First-principles data

Within DFT-r2SCAN, a Ga atom (bonded to 4 O; 3.88 Å from the defect) at an O vacancy (charge 0; the missing O was bonded to 1 In and 2 Ga; nearest metals Ga at 1.2 Å, In at 2.2 Å, Ga at 2.6 Å, Ga at 2.8 Å and Ga at 3.5 Å) in indium gallium oxide (amorphous, 1 In per 2 Ga) (remark: such values missed their lab check; a learned potential made the glass) is found to have a ⁷¹Ga quadrupolar coupling constant C_Q of 19.7 MHz and an EFG asymmetry parameter η of 0.71.
A Ga atom (with a share of the trapped electrons; neighbours O at 1.85, 1.87 and 1.96 Å; nearest metal Ga at 2.42 Å; 1.59 Å from the defect) at an O vacancy holding one H (charge -1; as H on metal; the missing O was bonded to 3 Ga; nearest metals Ga at 1.6 Å, Ga at 1.7 Å, Ga at 2.1 Å, Ga at 3.4 Å and Ga at 3.5 Å) in amorphous phase of In-Ga-Zn-O with 1:4:1 cation stoichiometry was studied in DFT-r2SCAN (remark: such values missed their lab check; a learned potential made the glass; metals trap two of the electrons, and in HSE06 such forms are almost never as stable as charge +1; the sign means little, as η is near 1), where its ⁷¹Ga quadrupolar coupling constant C_Q equals 13.0 MHz and its EFG asymmetry parameter η equals 0.78.
A Ga atom (bonded to 4 O; 3.92 Å from the defect) at an O vacancy holding one H (charge -1; as H on metal; the missing O was bonded to 3 Ga; nearest metals Ga at 1.7 Å, Ga at 1.8 Å, Ga at 2.2 Å, In at 3.2 Å and Ga at 3.4 Å) in indium gallium oxide (amorphous, 1 In per 5 Ga) was studied in LAK on r2SCAN geometries (remark: such values missed their lab check; a learned potential made the glass; metals trap two of the electrons, and in HSE06 such forms are almost never as stable as charge +1; the sign means little, as η is near 1), where its ⁷¹Ga quadrupolar coupling constant C_Q equals -21.0 MHz.
Within LAK on r2SCAN geometries, a Ga atom (bonded to 6 O; 3.56 Å from the defect) at an O vacancy holding one H (charge -1; as H on metal; the missing O was bonded to 2 In and 2 Ga; nearest metals In at 1.6 Å, In at 2.0 Å, Ga at 2.2 Å, Ga at 3.0 Å and Ga at 3.3 Å) in indium gallium oxide (amorphous, 2 In per 1 Ga) (remark: such values missed their lab check; a learned potential made the glass; it may ionize in a larger cell; metals trap two of the electrons, and in HSE06 such forms are almost never as stable as charge +1; includes a lasting rearrangement of the glass) is found to have a ⁷¹Ga quadrupolar coupling constant C_Q of 24.2 MHz.
A Ga atom (with a share of the trapped electrons; neighbours O at 1.85, 1.87 and 1.94 Å; nearest metal Ga at 2.59 Å; 3.73 Å from the defect) at interstitial H (charge -1; as a hydroxyl; nearest metals Zn at 2.2 Å, Zn at 2.4 Å, Ga at 2.5 Å, Ga at 3.0 Å and Ga at 3.0 Å) in gallium zinc oxide (amorphous, 1 Ga per 1 Zn) was studied in HSE06 on r2SCAN geometries (remark: such values missed their lab check; a learned potential made the glass; metals trap two of the electrons; includes a lasting rearrangement of the glass; the sign means little, as η is near 1), where its ⁷¹Ga quadrupolar coupling constant C_Q equals 14.3 MHz and its EFG asymmetry parameter η equals 0.88.
A Ga atom (bonded to 4 O at 1.82 to 1.99 Å) in gallium zinc oxide (amorphous, 2 Ga per 1 Zn) (pristine, quenched model 4) was studied in LAK on r2SCAN geometries (remark: such values missed their lab check; a learned potential made the glass), where its ⁷¹Ga quadrupolar coupling constant C_Q equals 26.1 MHz.
A Ga atom (bonded to 4 O at 1.82 to 1.90 Å) (the lower in coupling of 2 such) in non-crystalline Ga2O3 (pristine, quenched model 8) was studied in LAK on r2SCAN geometries (remark: such values missed their lab check; a learned potential made the glass; the sign means little, as η is near 1), where its ⁷¹Ga quadrupolar coupling constant C_Q equals -16.4 MHz.
A Ga atom (bonded to 4 O; 3.98 Å from the defect) at interstitial H (charge -1; as H on metal; nearest metals In at 1.7 Å, Zn at 2.7 Å, Zn at 2.9 Å, Ga at 3.3 Å and Ga at 3.8 Å) in amorphous In-Ga-Zn oxide (In:Ga:Zn = 2:3:1) was studied in LAK on r2SCAN geometries (remark: such values missed their lab check; a learned potential made the glass; usually not the lowest form at this charge; includes a lasting rearrangement of the glass), where its ⁷¹Ga quadrupolar coupling constant C_Q equals -9.0 MHz.
A Ga atom (bonded to 6 O; 2.78 Å from the defect) at interstitial H (charge -1; as a hydroxyl; nearest metals Ga at 2.4 Å, In at 2.5 Å, In at 2.6 Å, Ga at 2.6 Å and Ga at 2.8 Å) in indium gallium oxide (amorphous, 1 In per 1 Ga) was studied in DFT-r2SCAN (remark: such values missed their lab check; a learned potential made the glass; it may ionize in a larger cell; metals trap two of the electrons, and in HSE06 such forms are almost never as stable as charge +1; includes a lasting rearrangement of the glass), where its ⁷¹Ga quadrupolar coupling constant C_Q equals -16.5 MHz and its EFG asymmetry parameter η equals 0.09.
A Ga atom (bonded to 4 O; 3.90 Å from the defect) at interstitial H (charge +1; as a hydroxyl; nearest metals Ga at 2.3 Å, Ga at 2.8 Å, Ga at 2.9 Å, Zn at 2.9 Å and Ga at 3.1 Å) in gallium zinc oxide (amorphous, 5 Ga per 1 Zn) was studied in LAK on r2SCAN geometries (remark: such values missed their lab check; a learned potential made the glass), where its ⁷¹Ga quadrupolar coupling constant C_Q equals -19.5 MHz.
Within HSE06 on r2SCAN geometries, a Ga atom (bonded to 5 O; 3.60 Å from the defect) at an O vacancy (charge 0; the missing O was bonded to 1 In, 1 Ga and 1 Zn; nearest metals Zn at 2.1 Å, In at 2.3 Å, Ga at 2.5 Å, Ga at 2.6 Å and Zn at 3.2 Å) in amorphous phase of In-Ga-Zn-O with 3:2:1 cation stoichiometry (remark: such values missed their lab check; a learned potential made the glass) is found to have a ⁷¹Ga quadrupolar coupling constant C_Q of -4.8 MHz.
A Ga atom (neighbours O at 1.77, 1.78 and 1.78 Å; nearest metal Ga at 3.05 Å; 2.4 Å from the defect) at an O vacancy (charge +2; the missing O was bonded to 1 In, 1 Ga and 1 Zn; nearest metals In at 2.1 Å, Ga at 2.4 Å, Zn at 2.7 Å, Ga at 3.6 Å and Ga at 3.7 Å) in melt-quenched amorphous InGaZnO4 (quench rate 3 K/ps) was studied in HSE06 on r2SCAN geometries (remark: such values missed their lab check; a learned potential made the glass; includes a lasting rearrangement of the glass), where its ⁷¹Ga quadrupolar coupling constant C_Q equals 63.2 MHz and its EFG asymmetry parameter η equals 0.14.
A Ga atom (bonded to 4 O; 3.75 Å from the defect) at an O vacancy holding one H (charge +1; as H on metal; the missing O was bonded to 4 Zn; nearest metals Zn at 2.0 Å, Zn at 2.0 Å, Zn at 2.9 Å, Zn at 2.9 Å and Zn at 3.3 Å) in amorphous phase of In-Ga-Zn-O with 1:3:6 cation stoichiometry was studied in DFT-r2SCAN (remark: such values missed their lab check; a learned potential made the glass), where its ⁷¹Ga quadrupolar coupling constant C_Q equals 18.6 MHz and its EFG asymmetry parameter η equals 0.60.